- gaseous Nb(OEt)5, name: pentaethoxoniobium: G0W0@ωB97X-D3(BJ)//ωB97X-D3(BJ) (remark: not checked against measurements) EB of occupied level 1 (numbered from the HOMO, degenerate levels grouped) 9.8 eV, EB of occupied level 2 (numbered from the HOMO, degenerate levels grouped) 10.0 eV, EB of occupied level 3 (numbered from the HOMO, degenerate levels grouped) 10.2 eV, EB of occupied level 4 (numbered from the HOMO, degenerate levels grouped) 10.6 eV, EB of occupied level 5 (numbered from the HOMO, degenerate levels grouped) 11.1 eV, EB of occupied level 6 (numbered from the HOMO, degenerate levels grouped) 11.3 eV
- gaseous Hf(MeCp)(NMe2)2, name: bis(dimethylamido)(methylcyclopentadienyl)hafnium: G0W0@ωB97X-D3(BJ)//ωB97X-D3(BJ) (remark: not checked against measurements) EB of occupied level 1 (numbered from the HOMO, degenerate levels grouped) 5.4 eV, EB of occupied level 2 (numbered from the HOMO, degenerate levels grouped) 7.8 eV, EB of occupied level 3 (numbered from the HOMO, degenerate levels grouped) 8.2 eV, EB of occupied level 4 (numbered from the HOMO, degenerate levels grouped) 8.6 eV, EB of occupied level 5 (numbered from the HOMO, degenerate levels grouped) 8.9 eV, EB of occupied level 6 (numbered from the HOMO, degenerate levels grouped) 10.9 eV
- gaseous Si(NMe2)3(OiPr), name: tris(dimethylamino)(isopropoxy)silane: G0W0@ωB97X-D3(BJ)//ωB97X-D3(BJ) EB of occupied level 1 (numbered from the HOMO, degenerate levels grouped) 8.1 eV, EB of occupied level 2 (numbered from the HOMO, degenerate levels grouped) 8.6 eV, EB of occupied level 3 (numbered from the HOMO, degenerate levels grouped) 10.3 eV, EB of occupied level 4 (numbered from the HOMO, degenerate levels grouped) 11.0 eV, EB of occupied level 5 (numbered from the HOMO, degenerate levels grouped) 12.1 eV, EB of occupied level 6 (numbered from the HOMO, degenerate levels grouped) 12.8 eV
- gaseous RuCp, name: (cyclopentadienyl)ruthenium: G0W0@ωB97X-D3(BJ)//ωB97X-D3(BJ) (remark: not checked against measurements) EB of occupied level 1 (numbered from the HOMO, degenerate levels grouped) 5.6 eV, EB of occupied level 2 (numbered from the HOMO, degenerate levels grouped) 6.7 eV, EB of occupied level 3 (numbered from the HOMO, degenerate levels grouped) 7.1 eV, EB of occupied level 4 (numbered from the HOMO, degenerate levels grouped) 7.3 eV, EB of occupied level 5 (numbered from the HOMO, degenerate levels grouped) 7.6 eV, EB of occupied level 6 (numbered from the HOMO, degenerate levels grouped) 9.2 eV
- gaseous Sn(SH)4, name: tetrakis(sulfanyl)tin: G0W0@ωB97X-D3(BJ)//ωB97X-D3(BJ) EB of occupied level 1 (numbered from the HOMO, degenerate levels grouped) 10.0 eV
- gaseous YCp3, name: tris(cyclopentadienyl)yttrium: G0W0@ωB97X-D3(BJ)//ωB97X-D3(BJ) (remark: not checked against measurements) EB of occupied level 1 (numbered from the HOMO, degenerate levels grouped) 7.3 eV, EB of occupied level 2 (numbered from the HOMO, degenerate levels grouped) 8.6 eV, EB of occupied level 3 (numbered from the HOMO, degenerate levels grouped) 9.0 eV, EB of occupied level 4 (numbered from the HOMO, degenerate levels grouped) 12.6 eV, EB of occupied level 5 (numbered from the HOMO, degenerate levels grouped) 12.7 eV, EB of occupied level 6 (numbered from the HOMO, degenerate levels grouped) 13.1 eV
- gaseous GeClBr3, name: tribromochlorogermane: G0W0@ωB97X-D3(BJ)//ωB97X-D3(BJ) EB of occupied level 1 (numbered from the HOMO, degenerate levels grouped) 11.2 eV, EB of occupied level 2 (numbered from the HOMO, degenerate levels grouped) 11.7 eV, EB of occupied level 3 (numbered from the HOMO, degenerate levels grouped) 12.4 eV, EB of occupied level 4 (numbered from the HOMO, degenerate levels grouped) 14.0 eV, EB of occupied level 5 (numbered from the HOMO, degenerate levels grouped) 14.3 eV, EB of occupied level 6 (numbered from the HOMO, degenerate levels grouped) 18.1 eV
- gaseous cyclopentanone: G0W0@ωB97X-D3(BJ)//ωB97X-D3(BJ) EB of occupied level 1 (numbered from the HOMO, degenerate levels grouped) 9.6 eV, EB of occupied level 2 (numbered from the HOMO, degenerate levels grouped) 12.3 eV, EB of occupied level 3 (numbered from the HOMO, degenerate levels grouped) 12.4 eV, EB of occupied level 4 (numbered from the HOMO, degenerate levels grouped) 12.6 eV, EB of occupied level 5 (numbered from the HOMO, degenerate levels grouped) 12.9 eV, EB of occupied level 6 (numbered from the HOMO, degenerate levels grouped) 13.9 eV
- gaseous Sc(NEtMe)2(OH), name: bis(ethylmethylamido)(hydroxo)scandium: G0W0@ωB97X-D3(BJ)//ωB97X-D3(BJ) (remark: not checked against measurements) EB of occupied level 1 (numbered from the HOMO, degenerate levels grouped) 7.8 eV, EB of occupied level 2 (numbered from the HOMO, degenerate levels grouped) 8.0 eV, EB of occupied level 3 (numbered from the HOMO, degenerate levels grouped) 10.2 eV, EB of occupied level 4 (numbered from the HOMO, degenerate levels grouped) 10.6 eV, EB of occupied level 5 (numbered from the HOMO, degenerate levels grouped) 11.1 eV, EB of occupied level 6 (numbered from the HOMO, degenerate levels grouped) 12.2 eV
- gaseous LaCl3(NHMe2), name: trichloro(dimethylamine)lanthanum: G0W0@ωB97X-D3(BJ)//ωB97X-D3(BJ) (remark: not checked against measurements) EB of occupied level 1 (numbered from the HOMO, degenerate levels grouped) 10.9 eV, EB of occupied level 2 (numbered from the HOMO, degenerate levels grouped) 11.2 eV, EB of occupied level 3 (numbered from the HOMO, degenerate levels grouped) 11.6 eV, EB of occupied level 4 (numbered from the HOMO, degenerate levels grouped) 11.6 eV, EB of occupied level 5 (numbered from the HOMO, degenerate levels grouped) 11.7 eV, EB of occupied level 6 (numbered from the HOMO, degenerate levels grouped) 11.9 eV
- gaseous ZrCp(NH2)3, name: triamido(cyclopentadienyl)zirconium: G0W0@ωB97X-D3(BJ)//ωB97X-D3(BJ) (remark: not checked against measurements) EB of occupied level 1 (numbered from the HOMO, degenerate levels grouped) 8.7 eV, EB of occupied level 2 (numbered from the HOMO, degenerate levels grouped) 9.1 eV, EB of occupied level 3 (numbered from the HOMO, degenerate levels grouped) 9.6 eV, EB of occupied level 4 (numbered from the HOMO, degenerate levels grouped) 11.9 eV, EB of occupied level 5 (numbered from the HOMO, degenerate levels grouped) 12.3 eV, EB of occupied level 6 (numbered from the HOMO, degenerate levels grouped) 13.2 eV
- gaseous SnF4(NH3), name: amminetetrafluorotin: G0W0@ωB97X-D3(BJ)//ωB97X-D3(BJ) EB of occupied level 1 (numbered from the HOMO, degenerate levels grouped) 13.9 eV